Compound; Case; Functional; Remark; Si 2p3/2 BE (vs. E_vac of the adsorbate-free surface, one-point calibration to experiment) [eV]; XPS chemical shift of Si 2p3/2 from the substrate component [eV]
bare (0001) face of beta-Si3N4; "surface Si atom (bonded to 3 N, and to F of the adsorbate; 0.2 Å below the adsorbate-free surface's top heavy atom) beside reacted hexafluorobutadiene (split into C2F3 (on N and Si), C2F2 (on N and Si) and F (on Si)), surface coverage 0.67 nm⁻²"; HSE06 ΔSCF on r2SCAN+rVV10 geometries; "its lab check passed, but had no case like this; the surface is metastable, as it has a lower form; other products may be lower"; 107.90; 1.09